We ran LDA on neutral bismuth on the tellurium site (site 2 of 7) in GeBi₃SbTe₇ (P3m1) (36-atom supercell, referenced to the pure elements) (remark: doubtful) and found that its formation energy is 1.10 eV.